Calculated properties

ordered Fe2NiIn0.5Ga0.5 [P-4m2]
functional: DFT-r2SCAN
mean density of states in a window of roughly ±0.2 eV centred on E_F: 0.519 states/eV per atom
DOS spin polarization near E_F: -32.05 %
maximum site-projected spin moment: 2.885 Bohr magnetons

Au9MnNb2 [P4/mmm]
functional: DFT-r2SCAN
net magnetic moment μ: 0.80 Bohr magnetons per atom

TiScY2O6 [R-3]
functional: B1WC
net magnetic moment μ: 0.10 Bohr magnetons per atom

Nb2S5 [C2/m]
functional: DFT-r2SCAN
E_form: -0.82 eV/atom

C14H12N2O4 [P-1]
functional: PET-OMAD-S+D3(BJ) (machine-learned potential)
wavenumber of the lowest-lying optical phonon at the Brillouin zone centre (negative if imaginary): 30.92 1/cm

NbPd6Cu [Amm2]
functional: PET-OMat-S (machine-learned potential)
modulus of rigidity (Hill average): 63.68 GPa
Young's modulus E in the Hill approximation: 169.3 GPa
ω_max(Γ) of the simulation cell: 221.2 1/cm
relative energy vs. P4/mmm ordering: 6.540 meV/atom
Poisson's ratio (Hill): 0.329
polycrystalline P-wave velocity: 4.795 km/s

Rb2K2AgAuSb2 [Pm]
functional: DFT-PBEsol
volume: 34.8 Å³/atom

Hf4BP3 [Pm-3m], at 3 GPa
functional: HSE12s
calculated E_gap: 0.00 eV